How well do first-principles methods describe LaRh2Si2 (I4/mmm)?

Debye temperature: calculated: r2SCAN 420 K; PBEsol 426.7 K; PET-OMAD-S (machine-learned potential) 399 K | measured: 330 K